Computed values

We ran DFT (r2SCAN) on the (10-14) surface of ilmenite-type ZnTiO3 (R-3) (ending in O over 2 O) and found that its filled surface states above valence top is 0.14 eV and its tensile surface stress averaged over directions is 2.2 N/m.
We ran DFT (r2SCAN) on the (211) surface plane of Sr3Nb4O12 (Im-3) (outermost layer O (out of SrNb2O2), subsurface O (out of 3 O) and O) and found that its work function is 3.18 eV.
When substitutional aluminum on the magnesium site in AgMg2InS4 (I-42m) (in the growth that favours it most) is calculated with r2SCAN with HSE06 band edges (remark: further charges may be stable), the formation energy with Fermi level in mid gap is 0.15 eV.
When substitutional tantalum on the titanium site in KTP-type RbTiO(PO4) (site 4a at 0.13 0.5 0.57) is calculated with r2SCAN with HSE06 band edges (remark: further charges may be stable; Its formation energy is below zero at every Fermi level, so either the crystal takes up this defect in bulk, or a competing phase that would limit it isn't listed), the unpaired electrons (charge +1) is 0.00 and the unpaired electrons (charge 0) is 1.